## cyclo[CH2CH2CH2CHCH] adsorbed on W(110)
optB88-vdW//rev-vdW-DF2 results
remark: the same calculation in rev-vdW-DF2 missed its lab check on binding energies
Gibbs adsorption energy within the harmonic approximation at 200 °C and 10 Pa: -0.49 eV
Gibbs adsorption energy within the harmonic approximation at 300 °C and 10 Pa: -0.21 eV
Gibbs adsorption energy within the harmonic approximation at 400 °C and 10 Pa: 0.07 eV

## NHNH on the (111) surface of rhodium
RPBE//rev-vdW-DF2 results
remark: the same calculation in rev-vdW-DF2 missed its lab check on binding energies
Gibbs adsorption energy within the harmonic approximation at 200 °C and 10 Pa: 0.19 eV
Gibbs adsorption energy within the harmonic approximation at 300 °C and 10 Pa: 0.45 eV
Gibbs adsorption energy within the harmonic approximation at 400 °C and 10 Pa: 0.70 eV

## Co(iPr-amd)2 adsorbed on Co/Si-terminated CoSi2(110), iPr-amd: N,N'-diisopropylacetamidinate
r2SCAN+rVV10//rev-vdW-DF2 results
remark: the same calculation in rev-vdW-DF2 missed its lab check on binding energies; may be bound too weakly, as this method favours another spin
Gibbs adsorption energy within the harmonic approximation at 200 °C and 10 Pa: -0.53 eV
Gibbs adsorption energy within the harmonic approximation at 300 °C and 10 Pa: -0.15 eV
Gibbs adsorption energy within the harmonic approximation at 400 °C and 10 Pa: 0.22 eV

## Al(CH3)2F on the (321) surface of molybdenum
rev-vdW-DF2 results
remark: this method missed its lab check on binding energies
Gibbs adsorption energy within the harmonic approximation at 200 °C and 10 Pa: -0.97 eV
Gibbs adsorption energy within the harmonic approximation at 300 °C and 10 Pa: -0.68 eV
Gibbs adsorption energy within the harmonic approximation at 400 °C and 10 Pa: -0.39 eV

## cyclo[CH2CH2CH2CHCH](ads) on NiSi(111), Ni/Si-terminated
r2SCAN+rVV10//rev-vdW-DF2 results
remark: the same calculation in rev-vdW-DF2 missed its lab check on binding energies
Gibbs adsorption energy within the harmonic approximation at 200 °C and 10 Pa: -0.56 eV
Gibbs adsorption energy within the harmonic approximation at 300 °C and 10 Pa: -0.27 eV
Gibbs adsorption energy within the harmonic approximation at 400 °C and 10 Pa: 0.01 eV

## adsorbed Al(CH3CH(CH2)CH3)Br2 on the mixed Al–Sc-terminated (111) facet of Al3Sc
RPBE//rev-vdW-DF2 results
remark: the same calculation in rev-vdW-DF2 missed its lab check on binding energies
Gibbs adsorption energy within the harmonic approximation at 200 °C and 10 Pa: 0.62 eV
Gibbs adsorption energy within the harmonic approximation at 300 °C and 10 Pa: 0.90 eV
Gibbs adsorption energy within the harmonic approximation at 400 °C and 10 Pa: 1.18 eV

## AlHCl2 adsorbed on Al-terminated θ-CuAl2(001)
optB88-vdW//rev-vdW-DF2 results
remark: the same calculation in rev-vdW-DF2 missed its lab check on binding energies
Gibbs adsorption energy within the harmonic approximation at 200 °C and 10 Pa: -0.48 eV
Gibbs adsorption energy within the harmonic approximation at 300 °C and 10 Pa: -0.22 eV
Gibbs adsorption energy within the harmonic approximation at 400 °C and 10 Pa: 0.03 eV

## cyclo[C(CHCH3)CHCHCHCH]* on Ru(0001)
r2SCAN+rVV10//rev-vdW-DF2 results
remark: the same calculation in rev-vdW-DF2 missed its lab check on binding energies
Gibbs adsorption energy within the harmonic approximation at 200 °C and 10 Pa: -2.79 eV
Gibbs adsorption energy within the harmonic approximation at 300 °C and 10 Pa: -2.49 eV
Gibbs adsorption energy within the harmonic approximation at 400 °C and 10 Pa: -2.19 eV